Q: What does r²SCAN shifted to the HSE06 gap with spin–orbit coupling give for SrPbSiS4 in P21/m?
A: The refractive index nb at 589 nm is 2.59, the RI at 589 nm (32° from the c axis) is 2.66 and the refractive index at 589 nm for light polarized at 13° to a is 2.69.

Q: What does r²SCAN+U give for CeAc2NiO6 in C2/m, #12?
A: The Bader partial charge averaged over Ce sites is 2.25 e, the Bader partial charge averaged over Ni sites is 1.32 e, the Bader partial charge averaged over Ac sites is 2.26 e and the Bader partial charge averaged over O sites is -1.35 e.

Task: estimate the DFT (r2SCAN) result for La2Pd6GaB in Pmmn.
Answer: minimum palladium–boron bond distance d_min 2.09 angstrom, minimum palladium–gallium bond distance d_min 2.53 angstrom and minimum lanthanum–palladium bond distance d_min 2.98 angstrom

Q: What does DFT (r2SCAN) give for Zr3NiSi3 in C2/m, #12 (remark: metallic, and in good metals electrons carry most of the heat)?
A: The ratio of bulk to shear moduli (K/G) is 1.65, the longitudinal sound velocity vL is 6.92 km s⁻¹, the transverse elastic wave velocity vt is 4.01 km s⁻¹, the Debye-averaged speed of sound is 4.45 km s⁻¹, the Debye characteristic temperature is 521 K and the amorphous limit of the lattice thermal conductivity is 1.3 W/m-K.